CaCo<sub>2</sub>SiSn (space group No. 107) by MACE-MPA-0 (machine-learned potential) → incompressibility 105 GPa
Mg<sub>6</sub>InSn (space group No. 123) by SevenNet-l3i5 (machine-learned potential) → incompressibility 41 GPa